First-principles data

| crystal | symmetry | system | theory | result |
|---|---|---|---|---|
| Mo3Si | Pm-3n | F at a vacancy trap on the Mo sublattice, F with 3 Mo and 3 Si neighbors | r²SCAN | shortest F-Mo distance 2.12 Å; shortest F-Si distance 2.49 Å; distance of F from the nearest ideal Mo site (a vacated one) 0.89 Å |
| Mo | Im-3m | interstitial fluorine atom (F_{i}), energetically preferred site, F with 4 neighboring Mo | r²SCAN | shortest F-Mo distance 2.03 Å; distance of F from the nearest ideal Mo site 1.76 Å |